DFT results

AgMg2InSe4 in Pmn2_1, no. 31; r²SCAN+rVV10; elastic shear modulus 14 GPa; modulus of elasticity in tension 39 GPa
CaLa4N4 in I4/m, no. 87, (100) facet; PBEsol; electron work function 2.64 eV
ZnV3O7 in Pnma, no. 62; r²SCAN+U; V/N 12.2 Å^3/atom
dihafnium sulfide (Hf2S) in P6_3/mmc, no. 194; PBEsol; bulk modulus K 142 GPa
ScZrN2 in P4/mmm, dilute Ca solute; r²SCAN; calcium heat of solution -1.84 eV; dissolution energy of calcium at saturation 0.30 eV; relaxation volume of the Ca solute 4.4 Å³
Sc3FeGe3 in C2/m, no. 12; r²SCAN; formation enthalpy -0.74 eV/atom
Nb3B4 in Immm, no. 71, dilute limit of Pd doping; r²SCAN; B-site substitutional solution enthalpy of Pd 2.65 eV; ΔH_sol(Pd on B site) at saturation 2.91 eV; volume change per Pd atom substituting for B 13.5 Å³
PbSb2O6-type calcium metaantimonate in P-31m, no. 162, (0001) facet; G₀W₀@r²SCAN, with the vacuum from r²SCAN; G0W0 ionization potential 7.38 eV; EA (G0W0) 1.79 eV